Calculated properties

K3BP2 (space group C2/c, no. 15) | r2SCAN+rVV10 | net magnetic moment μ 0.00 μ_B/atom
Ru2SiSe4 (space group Fd-3m, no. 227) | r2SCAN | E_form -0.22 eV atom⁻¹
KOs2O6 (space group P-31m) | LDA | mass density 6.63 g/cc | electronic density of states at the Fermi level N(EF) 0.54 per eV per atom
V-Fe compound VFe (space group P4/nmm, no. 129) | r2SCAN | mass density 7.08 g/cc | energy relative to competing phases 1 meV atom⁻¹ | cohesive energy (E_coh) 4.78 eV atom⁻¹ | electronic density of states at the Fermi level N(EF) 0.74 per eV per atom
LuHfNbO6 (lutetium hafnium niobium oxide) (space group P312, no. 149) | r2SCAN | mass density 7.83 g/cc | energy relative to competing phases 103 meV atom⁻¹ | cohesive energy (E_coh) 7.24 eV atom⁻¹
Sc3IrC4 (scandium iridium carbide) (space group Immm, no. 71) | r2SCAN | mass density 6.69 g/cc | energy relative to competing phases -19 meV atom⁻¹ | cohesive energy (E_coh) 6.83 eV atom⁻¹ | electronic density of states at the Fermi level N(EF) 0.28 per eV per atom
Au-Cd-Al compound AuCdAl (space group P4/nmm, no. 129) | r2SCAN | atomic volume 20.4 Å^3/atom
CuTeSBr (space group P21/c, no. 14) | r2SCAN+rVV10 | atomic volume 25.7 Å^3/atom